r²SCAN with HSE06 band edges gives a Cd_Si center in zircon-type HfSiO₄ (remark: a further charge may be stable) a highest stable charge of 2 e and a lowest stable charge of -4 e.
B3LYP-D4/C-PCM gives the first intermediate in the aqueous cleavage of the Ge-Si bond of Ge(SiH3)(OH)2-SiH3 (a cluster model of SiGe) by OH⁻ (2 further explicit waters, etchant at 1 mol/L, associative path; at this point: adduct) a Ge-Si distance (bond to the leaving group) of 2.403 Å.
r²SCAN+rVV10 predicts that a Si atom (bonded to 3 Cl and Si) of intact adsorbed Si2Cl6 on adsorbate-free Al(111) (coverage 0.91 per nm²) (remark: partly dissociated, with a bond stretched by over 18%; at best metastable, as a reacted form is lower) has a shortest bond length Si-Cl of 2.04 Å, a longest bond length Si-Cl of 2.06 Å, a bond length Si-Si of 2.39 Å and a height above the adsorbate-free surface's top heavy atom of 4.0 Å.
binary-encounter-Bethe (BEB) theory on G0W0 levels//ωB97X-D3(BJ) gives gaseous SnBrI2 (name: bromodiiodotin) (remark: not checked against measurements) an electron energy at the peak of the ionization cross section of 53 eV.
ωB97M-V/C-PCM//B3LYP-D4 gives Sc–N bond cleavage in ScF₂(H₂O)-NHSc(OH)₂(H₂O) (a cluster model of ScN) by HF together with H₃O⁺ in aqueous solution (3 further explicit waters, etchant at 1 mol/L, its parts already together, a path on which the metal first binds the new group) (remark: this method missed its lab check; the metal has fewer neighbors than in many solids, so may react far more easily than its film; the metal may hold too few waters; ωB97M-V's barriers on metals are below measured ones; forms with a further bridge, which can be much lower, were left out) a Gibbs energy barrier at 25 °C (largest rise from the reactants or any minimum reached first) of 58.6 kJ/mol and a log10 of the Eyring rate per bond in s⁻¹ (25 °C, 1 mol/L of preassociated etchant) of 2.5.
DFT-PBEsol gives the band of the Si-O stretch of O bonded to Hf and Si (one mode per cell) at the reacting site before the step O-H* + O-Hf(OH)3* → (O)2Hf(OH)2* + H2O (earlier: HfCl4 binds at O-H and loses Cl as HCl, then H2O replaces the grafted group's Cl with OH, releasing HCl (three times)) on OH-terminated amorphous SiO₂ (4.1 OH nm⁻²) (1.5 nm² cell) (remark: one small patch, and a learned potential made the glass) a mean length of the stretching bonds of 1.588 Å.
rev-vdW-DF2 gives Hf(N(CH₃)₂)3Cp(ads) on hafnium/nitrogen-terminated HfN(100) (remark: some starts fell apart, so it may be short-lived) a longest C-C bond length within the adsorbate of 1.42 Å.
harmonic transition-state theory on r²SCAN+rVV10//rev-vdW-DF2 gives the reaction Zr(CH3O)(MeCp)2(CH3)* → Zr(CH3O)(MeCp)2* + CH3* on Si-terminated ZrSi2(021) (axes c < a < b) (remark: the same calculation in rev-vdW-DF2 missed its lab check on barriers; only an estimate, as no saddle converged) a log10 of the forward rate constant in s⁻¹ (200 °C) of 10.1, a log10 of the forward rate constant in s⁻¹ (300 °C) of 10.7, a log10 of the forward rate constant in s⁻¹ (400 °C) of 11.2, a log10 of the backward rate constant in s⁻¹ (300 °C, per site at unit coverages) of 1.2 and a log10 of the reaction probability per collision from the gas (300 °C) of 0.0.
DFT (r2SCAN) gives a Ga atom (bonded to 5 O; 2.46 Å from the defect) at interstitial H (charge +1; as a hydroxyl; nearest metals Zn at 2.3 Å, Zn at 2.4 Å, Ga at 2.5 Å, Zn at 2.6 Å and Ga at 2.7 Å) in a-InGaZnO (In:Ga:Zn = 1:3:6) (remark: not checked against measurements; a learned potential made the glass; without the cell's charged background, about 0.2 eV higher per unit of positive charge; with the core hole its sign may differ) an initial-state Ga 1s binding-energy shift (relative to its element's mean in the defect-free film) of 0.09 eV and an initial-state Ga 1s binding-energy shift (relative to the same atom without the defect) of 0.29 eV.
PBE0-D3(BJ)/SMD//B3LYP-D4 with no outer waters predicts that the aqueous conversion of [Ca(C2H5O7P2)(H2O)6]⁻ (distorted capped trigonal prismatic, singlet, ligand bound by 1 phosphoryl O, protonated at alcohol O and phosphoryl O) to [Ca(C2H5O7P2)(H2O)4]⁻ (octahedral, singlet, ligand bound by 2 phosphoryl O, protonated at alcohol O and phosphoryl O) (balanced by liquid water; ligand, in any protonation state: 1-hydroxyethane-1,1-diphosphonate) (remark: not checked against measurements) has a standard Gibbs energy change at 25 °C of -23.1 kJ/mol.
DFT (r2SCAN) predicts that an In atom (bonded to 5 O; 2.29 Å from the defect) at an O vacancy (charge +2; the missing O was bonded to 3 In; nearest metals In at 2.3 Å, In at 2.6 Å, Ga at 2.9 Å, In at 3.3 Å and Ga at 3.4 Å) in amorphous In-Ga-O with In:Ga = 2:1 (remark: not checked against measurements; a learned potential made the glass; without the cell's charged background, about 0.2 eV higher per unit of positive charge; with the core hole its sign may differ) has an initial-state In 1s binding-energy shift (relative to its element's mean in the defect-free film) of 0.26 eV and an initial-state In 1s binding-energy shift (relative to the same atom without the defect) of 0.31 eV.
r²SCAN on HSE06 geometries predicts that a complex of silicon on the carbon site and vanadium on the silicon site in 4H-SiC (4H polytype, charge 0, spin 1/2, on the quasi-cubic site of C and the quasi-cubic site of Si, about C1 symmetry, nucleus: C with 3 Si at 1.86 to 1.90 Å and 1 V at 1.90 Å, 1.9 Å from the atom with the most spin) has a net spin on the atom (in its Voronoi cell) of -0.037 electrons.
DD-PBE0 on HSE06 geometries gives Hf on La's site next to interstitial O in hexagonal La2O3 in P-3m1 (charge 0, spin 1/2, about Cs symmetry, nucleus: Hf with 5 O at 2.00 to 2.11 Å, part of the defect, 3.32 Å from the atom with the most spin) (remark: this charge is never the stable one; the isotropic part lacks core polarization) an isotropic ¹⁷⁷Hf hyperfine coupling a of -8.39 MHz and an axial ¹⁷⁷Hf hyperfine coupling b (A∥ = a + 2b) of 1.87 MHz.
hybrid DFT (HSE06) gives interstitial H near the interface of GeO2 on Ge(110) (5.6 Å into the amorphous GeO2 from interface 2, bonded to 1 O at charge +1, bonded to 1 O at charge -1) (remark: one site in one model; its rebonding leaves an atom further out short of a bond; the H stays a proton, with its electrons on the stack's own atoms) a net spin moment (charge state -1) of 0.00 μB, a length of the H atom's shortest bond, to O (charge state -1) of 0.969 Å and an intrinsic atomic orbital (IAO) charge of the H atom (charge state -1) of 0.39 e.
r²SCAN on r²SCAN+rVV10 geometries gives the reaction Si-N + HCl → Si-Cl + H-N of one molecule with one Si-N bond in amorphous Si₄O₅N₂ network (at the bond with the lowest transition state found) (remark: barely checked against measurements; a learned potential made the glass; probably about 0.2 eV too low, to judge by coupled cluster on molecules; the attacked bond doesn't fully break) an activation barrier (from the molecule's lowest state beside the bond) of 0.05 eV.
HSE06 on r²SCAN geometries predicts that an added iridium atom in densified amorphous SiO₂ (charge -1, Fermi level at mid-gap, mean over cells' lowest sites) (remark: not checked against measurements; the glass is a bond-switching model) has a solution energy (against a free Ir atom) of -0.68 eV.
DD-r²SCAN predicts that Sn on Cd's site in zinc-blende CdTe in F-43m (in its lowest form at each charge) (remark: not checked against measurements) has an isotropic principal value of the elastic dipole (positive if it expands the crystal) (charge +1, Fermi level at the valence band top) of 4.3 eV.
DD-RSH-CAM predicts that a Ru_Mg center in normal spinel MgAl₂O₄ (remark: less sure for a partly filled d or f shell; the host's gap may be too wide) has a transition level above valence band (+2/+1) of 2.88 eV, a transition level below conduction band (+2/+1) of 6.35 eV, a transition level above valence band (+1/0) of 4.62 eV, a transition level below conduction band (+1/0) of 4.61 eV, a transition level above valence band (0/-1) of 6.95 eV and a transition level below conduction band (0/-1) of 2.28 eV.
LC-ωPBE-D3(BJ)/SMD//B3LYP-D4 predicts that aqueous-phase Si–N bond cleavage by H2O in the silicon nitride model cluster Si(NH₂)₂(OH)-NHSiH₃ (4 further explicit waters, in pure water, associative path) (remark: this method missed its lab check; the change with temperature is unreliable; ωB97M-V's Si-N barriers are far below those from measured etch rates) has a log10 of the Eyring rate per bond in s⁻¹ (80 °C, in pure water) of 3.1 and a log10 of the Eyring rate per bond in s⁻¹ (160 °C, in pure water) of 3.1.
DFT (r2SCAN) gives an excess Hf atom in non-crystalline Zr₄₁Si₁₁N₄₈ (relaxed from the largest voids, mean over sites) (remark: not checked against measurements; a learned potential made the glass; an estimate, as the glass settled further at some sites) a solution energy (against bulk Hf) of -0.73 eV.
r²SCAN with HSE06 band edges gives a Niᵢ center in rhombohedral perovskite LaAlO₃ (remark: a lower state may be missing; less sure for a partly filled d or f shell; r2SCAN misplaces the host's 4f levels; the host's gap may be too narrow) a transition level above valence band (+2/+1) of 2.56 eV, a transition level below conduction band (+2/+1) of 2.76 eV, a transition level above valence band (+1/0) of 4.52 eV and a transition level below conduction band (+1/0) of 0.80 eV.
rev-vdW-DF2 predicts that Pd_6 on single-layer MoSe₂ (unreacted with the surface) (remark: the same calculation in r2SCAN+rVV10 missed its lab check) has an energy of the heaped or upright form less the flat-lying form of -0.04 eV.
DD-PBE0 on HSE06 geometries predicts that the (Ge_Al + Si_Al) complex in α-Al₂O₃ in R3̄c, rhombohedral (charge -1, spin 1/2, about C3 symmetry, nucleus: Al with 6 O at 1.81 to 1.99 Å, 4.09 Å from the atom with the most spin, mean of 3 alike) (remark: this charge is never the stable one; the isotropic part lacks core polarization) has an isotropic ²⁷Al hyperfine coupling a of 1.79 MHz and an axial ²⁷Al hyperfine coupling b (A∥ = a + 2b) of 0.31 MHz.
r²SCAN+rVV10 predicts that the anatase polymorph of TiO₂ with 2 In and 1 Mo incorporated substitutionally at Ti sites for every 16 formula units (lowest arrangement found, stress-free, space group C2) (remark: not checked against measurements) has a share of O in the valence band edge of 0.96 and a share of Ti in the conduction band edge of 0.98.